DFT results

According to r2SCAN, wurtzite-derived Zn2PN3 has a vibrational free energy (50 K) of 87 meV/atom, a vibrational free energy (100 K) of 86 meV/atom, a vibrational free energy (200 K) of 79 meV/atom, a vibrational free energy (298 K) of 66 meV/atom, a vibrational free energy (600 K) of -6 meV/atom and a vibrational free energy (1000 K) of -154 meV/atom.

At the r²SCAN+rVV10 level, Rb6H5Cl (C2/m) shows a vibrational free energy (50 K) of 50 meV/atom, a vibrational free energy (100 K) of 43 meV/atom, a vibrational free energy (200 K) of 21 meV/atom, a vibrational free energy (298 K) of -10 meV/atom, a vibrational free energy (600 K) of -143 meV/atom and a vibrational free energy (1000 K) of -376 meV/atom.

According to r²SCAN+rVV10, Na3GdBr6 (P21/c) has a vibrational free energy (50 K) of 17 meV/atom, a vibrational free energy (100 K) of 9 meV/atom, a vibrational free energy (200 K) of -22 meV/atom, a vibrational free energy (298 K) of -64 meV/atom, a vibrational free energy (600 K) of -239 meV/atom and a vibrational free energy (1000 K) of -531 meV/atom.

According to r2SCAN, vanadium digermanide (P6_222) has a vibrational free energy (50 K) of 36 meV/atom, a vibrational free energy (100 K) of 34 meV/atom, a vibrational free energy (200 K) of 19 meV/atom, a vibrational free energy (298 K) of -6 meV/atom, a vibrational free energy (600 K) of -125 meV/atom and a vibrational free energy (1000 K) of -343 meV/atom.

According to r2SCAN, Cr3RbS5 (C2/m) has a vibrational free energy (50 K) of 43 meV/atom, a vibrational free energy (100 K) of 40 meV/atom, a vibrational free energy (200 K) of 27 meV/atom, a vibrational free energy (298 K) of 4 meV/atom, a vibrational free energy (600 K) of -107 meV/atom and a vibrational free energy (1000 K) of -312 meV/atom.

According to r2SCAN, calcium aluminum silicon nitride (P2_1) has a vibrational free energy (50 K) of 92 meV/atom, a vibrational free energy (100 K) of 91 meV/atom, a vibrational free energy (200 K) of 86 meV/atom, a vibrational free energy (298 K) of 76 meV/atom, a vibrational free energy (600 K) of 13 meV/atom and a vibrational free energy (1000 K) of -122 meV/atom.

At the r2SCAN level, Cu2FeSiS4 (I-42m) shows a vibrational free energy (50 K) of 44 meV/atom, a vibrational free energy (100 K) of 41 meV/atom, a vibrational free energy (200 K) of 27 meV/atom, a vibrational free energy (298 K) of 2 meV/atom, a vibrational free energy (600 K) of -112 meV/atom and a vibrational free energy (1000 K) of -321 meV/atom.

According to r2SCAN, Ag2BeSiSe4 (I-4) has a vibrational free energy (50 K) of 35 meV/atom, a vibrational free energy (100 K) of 29 meV/atom, a vibrational free energy (200 K) of 7 meV/atom, a vibrational free energy (298 K) of -25 meV/atom, a vibrational free energy (600 K) of -166 meV/atom and a vibrational free energy (1000 K) of -410 meV/atom.

At the r2SCAN level, Na2SnF6 (P42/mnm) shows a vibrational free energy (50 K) of 49 meV/atom, a vibrational free energy (100 K) of 46 meV/atom, a vibrational free energy (200 K) of 32 meV/atom, a vibrational free energy (298 K) of 9 meV/atom, a vibrational free energy (600 K) of -101 meV/atom and a vibrational free energy (1000 K) of -304 meV/atom.

At the r²SCAN+U level, scheelite-type yttrium chromate(V) shows a vibrational free energy (50 K) of 71 meV/atom, a vibrational free energy (100 K) of 70 meV/atom, a vibrational free energy (200 K) of 62 meV/atom, a vibrational free energy (298 K) of 46 meV/atom, a vibrational free energy (600 K) of -36 meV/atom and a vibrational free energy (1000 K) of -200 meV/atom.

According to r²SCAN+U, CrLi5Br8 (Cmmm) has a vibrational free energy (50 K) of 28 meV/atom, a vibrational free energy (100 K) of 23 meV/atom, a vibrational free energy (200 K) of 0.0 meV/atom, a vibrational free energy (298 K) of -33 meV/atom, a vibrational free energy (600 K) of -178 meV/atom and a vibrational free energy (1000 K) of -430 meV/atom.

According to r²SCAN+rVV10, SrCaSn2Te4 (P2/m) has a vibrational free energy (50 K) of 16 meV/atom, a vibrational free energy (100 K) of 7 meV/atom, a vibrational free energy (200 K) of -25 meV/atom, a vibrational free energy (298 K) of -68 meV/atom, a vibrational free energy (600 K) of -247 meV/atom and a vibrational free energy (1000 K) of -544 meV/atom.

At the r2SCAN level, ordered In0.5Al0.5P (P-4m2) shows a vibrational free energy (50 K) of 47 meV/atom, a vibrational free energy (100 K) of 44 meV/atom, a vibrational free energy (200 K) of 31 meV/atom, a vibrational free energy (298 K) of 9 meV/atom, a vibrational free energy (600 K) of -100 meV/atom and a vibrational free energy (1000 K) of -302 meV/atom.

According to r²SCAN+U, Mo(PO4)F (C2/m) has a vibrational free energy (50 K) of 87 meV/atom, a vibrational free energy (100 K) of 85 meV/atom, a vibrational free energy (200 K) of 77 meV/atom, a vibrational free energy (298 K) of 63 meV/atom, a vibrational free energy (600 K) of -13 meV/atom and a vibrational free energy (1000 K) of -165 meV/atom.

According to r2SCAN, TiBaNa2O4 (I-42m) has a vibrational free energy (50 K) of 56 meV/atom, a vibrational free energy (100 K) of 54 meV/atom, a vibrational free energy (200 K) of 41 meV/atom, a vibrational free energy (298 K) of 19 meV/atom, a vibrational free energy (600 K) of -84 meV/atom and a vibrational free energy (1000 K) of -277 meV/atom.

According to r2SCAN, RbZn2(HPO4)(PO4) (P-1) has a vibrational free energy (50 K) of 97 meV/atom, a vibrational free energy (100 K) of 95 meV/atom, a vibrational free energy (200 K) of 84 meV/atom, a vibrational free energy (298 K) of 66 meV/atom, a vibrational free energy (600 K) of -20 meV/atom and a vibrational free energy (1000 K) of -184 meV/atom.

At the r²SCAN+rVV10 level, Sn2Bi2Se5 (P-3m1) shows a vibrational free energy (50 K) of 16 meV/atom, a vibrational free energy (100 K) of 9 meV/atom, a vibrational free energy (200 K) of -22 meV/atom, a vibrational free energy (298 K) of -65 meV/atom, a vibrational free energy (600 K) of -240 meV/atom and a vibrational free energy (1000 K) of -533 meV/atom.

According to r2SCAN, ordered Ba1.5Ca0.5Si (Ibam) has a vibrational free energy (50 K) of 21 meV/atom, a vibrational free energy (100 K) of 14 meV/atom, a vibrational free energy (200 K) of -15 meV/atom, a vibrational free energy (298 K) of -54 meV/atom, a vibrational free energy (600 K) of -220 meV/atom and a vibrational free energy (1000 K) of -500 meV/atom.

At the r²SCAN+U level, PuNiSrO6 (C2/c) shows a vibrational free energy (50 K) of 61 meV/atom, a vibrational free energy (100 K) of 59 meV/atom, a vibrational free energy (200 K) of 48 meV/atom, a vibrational free energy (298 K) of 30 meV/atom, a vibrational free energy (600 K) of -64 meV/atom and a vibrational free energy (1000 K) of -245 meV/atom.

According to r²SCAN+rVV10, MgGa2Te4 (P-42m) has a vibrational free energy (50 K) of 24 meV/atom, a vibrational free energy (100 K) of 18 meV/atom, a vibrational free energy (200 K) of -8 meV/atom, a vibrational free energy (298 K) of -45 meV/atom, a vibrational free energy (600 K) of -202 meV/atom and a vibrational free energy (1000 K) of -469 meV/atom.

At the r²SCAN+rVV10 level, HgLi2Br4 (I-4) shows a vibrational free energy (50 K) of 26 meV/atom, a vibrational free energy (100 K) of 18 meV/atom, a vibrational free energy (200 K) of -11 meV/atom, a vibrational free energy (298 K) of -51 meV/atom, a vibrational free energy (600 K) of -214 meV/atom and a vibrational free energy (1000 K) of -491 meV/atom.

According to r2SCAN, SnNa8P4 (Fd-3m) has a vibrational free energy (50 K) of 30 meV/atom, a vibrational free energy (100 K) of 26 meV/atom, a vibrational free energy (200 K) of 7 meV/atom, a vibrational free energy (298 K) of -23 meV/atom, a vibrational free energy (600 K) of -158 meV/atom and a vibrational free energy (1000 K) of -397 meV/atom.

According to r2SCAN, Sm2OSeF2 (P63/m) has a vibrational free energy (50 K) of 43 meV/atom, a vibrational free energy (100 K) of 40 meV/atom, a vibrational free energy (200 K) of 26 meV/atom, a vibrational free energy (298 K) of 2 meV/atom, a vibrational free energy (600 K) of -111 meV/atom and a vibrational free energy (1000 K) of -320 meV/atom.

According to r²SCAN+U+rVV10, nickel sulphate (P2_1/m) has a vibrational free energy (50 K) of 92 meV/atom, a vibrational free energy (100 K) of 91 meV/atom, a vibrational free energy (200 K) of 83 meV/atom, a vibrational free energy (298 K) of 70 meV/atom, a vibrational free energy (600 K) of -4 meV/atom and a vibrational free energy (1000 K) of -152 meV/atom.